GFN1-xTB (tight binding) run on In2AlP2As (I-4m2) finished: volume = 24.8 Å3/atom
r2SCAN meta-GGA run on Ga2Al2BP5 (R3m) finished: volume = 18.7 Å3/atom
DFT (PBEsol) run on CaInAlS4 (Cmcm) finished: volume = 23.7 Å3/atom
MACE-MPA-0 (machine-learned potential) run on ordered Mg0.75Zn0.25S (R3m) finished: volume = 22.5 Å3/atom
HSE06 hybrid DFT run on ordered Al2As0.5Sb0.5Bi (P2/m), at p = 0.5 GPa finished: volume = 23.0 Å3/atom
CHGNet 0.3.0 (machine-learned potential) run on Ca3SnSe4 (P4/mmm) finished: volume = 27.0 Å3/atom
MACE-MPA-0 (machine-learned potential) run on CoNi5 (P4/mmm), +0.8% [110] uniaxial strain finished: volume = 11.0 Å3/atom
r2SCAN meta-GGA run on V2NbMoC3 (R3m) finished: volume = 10.8 Å3/atom
PET-MAD-S 1.6+D3(BJ) (machine-learned potential) run on NaMg4Sb3 (R-3m) finished: volume = 27.2 Å3/atom
vdW-DF-C09 run on ordered Sn0.25Si0.75 (P-4m2), at p = 2 GPa finished: volume = 23.2 Å3/atom
DFT-LDA run on K3InBr4 (I4/mmm), (001)-plane biaxial strain: +3.6% finished: volume = 34.7 Å3/atom
MACE-MPA-0 (machine-learned potential) run on ordered TlAgSe0.5Te0.5 (P-6m2) finished: volume = 29.8 Å3/atom
r2SCAN meta-GGA run on Ga2AlSb3 (C222_1) finished: volume = 29.1 Å3/atom
r2SCAN meta-GGA run on Be2C3 (Pnnm), +3.6% [010] uniaxial strain finished: volume = 8.4 Å3/atom
r2SCAN meta-GGA run on Zr3Ti6CN2 (C2/m) finished: volume = 15.4 Å3/atom
PET-OMat-S+D3(BJ) (machine-learned potential) run on ordered LiBaSb0.5As0.5 (P-6m2) finished: volume = 28.6 Å3/atom